{"compound": "YTaO4", "space_group": "P-4m2", "system": "at 7.5 GPa", "method": "r2SCAN", "a [Å]": 3.536, "cell parameter along the c axis [Å]": 5.288, "ρ [g/cm³]": 8.385, "mean nearest-neighbor separation [Å]": 2.095, "shortest bond length from O to its first coordination sphere [Å]": 2.021, "largest O–ligand distance in the first coordination shell [Å]": 2.534, "observed": "YTaO4 (phase not stated) at ambient pressure: density 7.5 g/cm³ (Nb-activated phosphor)"}
{"compound": "6R-tantalum diselenide", "space_group": "R3m", "method": "r2SCAN+D3(BJ)", "a [Å]": 3.466, "cell parameter along the c axis [Å]": 37.88, "ρ [g/cm³]": 8.569, "mean nearest-neighbor separation [Å]": 2.590, "shortest bond length from Se to its first coordination sphere [Å]": 2.586, "largest Se–ligand distance in the first coordination shell [Å]": 2.595, "observed": "a = 3.46, c = 37.9 Å (6R, phase reported at Ta excess x 0.03-0.25); TaSe2 (2H, P63/mmc): density 8.66 g/cm³"}